Simulation summary

We ran DFT-r2SCAN on CaHfNi2 in P4/mmm and found that its number of electrons in occupied 5d states per Hf atom is 3.3, its Hf 5d-band center vs. E$_{F}$ (occupied states) is -2.58 eV, its number of electrons in occupied 3d states per Ni atom is 8.9 and its Ni 3d-band center vs. E$_{F}$ (occupied states) is -1.91 eV.
When La$_{2}$Co$_{4}$GeSi$_{3}$ in P4mm is calculated with DFT-r2SCAN, the number of electrons in occupied 5d states per La atom is 2.3, the La 5d-band center vs. E$_{F}$ (occupied states) is -2.86 eV, the number of electrons in occupied 4f states per La atom is 0.2, the La 4f-band center vs. E$_{F}$ (occupied states) is -1.96 eV, the number of electrons in occupied 3d states per Co atom is 7.9 and the Co 3d-band center vs. E$_{F}$ (occupied states) is -2.03 eV.
When YMgAg$_{4}$ in C2/m is calculated with DFT-r2SCAN, the number of electrons in occupied 4d states per Y atom is 2.3, the Y 4d-band center vs. E$_{F}$ (occupied states) is -2.13 eV, the number of electrons in occupied 4d states per Ag atom is 9.8 and the Ag 4d-band center vs. E$_{F}$ (occupied states) is -5.08 eV.
When Ti6PtAs2 in P-62m is calculated with DFT-r2SCAN, the number of electrons in occupied 3d states per Ti atom is 3.0, the Ti 3d-band center vs. E$_{F}$ (occupied states) is -1.61 eV, the number of electrons in occupied 5d states per Pt atom is 8.7, the Pt 5d-band center vs. E$_{F}$ (occupied states) is -4.66 eV, the number of electrons in occupied 4s states per As atom is 1.6 and the As 4s-band center vs. E$_{F}$ (occupied states) is -11.94 eV.
When Zr$_{2}$TiNiPd$_{3}$As$_{4}$ in Pm is calculated with DFT-r2SCAN, the number of electrons in occupied 4d states per Pd atom is 9.2, the Pd 4d-band center vs. E$_{F}$ (occupied states) is -3.78 eV, the number of electrons in occupied 4s states per As atom is 1.6, the As 4s-band center vs. E$_{F}$ (occupied states) is -12.06 eV, the number of electrons in occupied 4p states per As atom is 3.8 and the As 4p-band center vs. E$_{F}$ (occupied states) is -4.14 eV.
When La$_{2}$Ni$_{2}$Te in P$\bar{6}$m2 is calculated with r2SCAN+rVV10, the number of electrons in occupied 5d states per La atom is 2.1, the La 5d-band center vs. E$_{F}$ (occupied states) is -2.56 eV, the number of electrons in occupied 4f states per La atom is 0.2, the La 4f-band center vs. E$_{F}$ (occupied states) is -1.96 eV, the number of electrons in occupied 3d states per Ni atom is 8.9 and the Ni 3d-band center vs. E$_{F}$ (occupied states) is -1.87 eV.
When KO2 in C2/c is calculated with DFT-r2SCAN, the number of electrons in occupied 3p states per K atom is 6.0, the normalized first moment of the occupied K 3p projected density of states about the VBM is -13.13 eV, the number of electrons in occupied 2p states per O atom is 4.2 and the normalized first moment of the occupied O 2p projected density of states about the VBM is -4.18 eV.
We ran DFT-r2SCAN on CoNi$_{2}$IrAl$_{4}$ in R$\bar{3}$m and found that its number of electrons in occupied 3d states per Co atom is 8.0, its Co 3d-band center vs. E$_{F}$ (occupied states) is -2.54 eV, its number of electrons in occupied 3d states per Ni atom is 8.9, its Ni 3d-band center vs. E$_{F}$ (occupied states) is -2.79 eV, its number of electrons in occupied 5d states per Ir atom is 8.3 and its Ir 5d-band center vs. E$_{F}$ (occupied states) is -3.97 eV.